Simulation summary

Ir(CH2CHCH2)3* → Ir(CH2CHCH2)2(CH2CCH2)* + H* on Ir(211) precovered with 7.7 NH/nm², 1.82 nm² cell by rev-vdW-DF2 → C-H bond length in the transition state (breaking bond) 1.65 angstrom, imaginary frequency of the transition state (magnitude, rigid slab) 596 cm⁻¹, q_ads(TS), net Bader charge -0.50 e, ZPVE correction to the forward barrier height -0.21 eV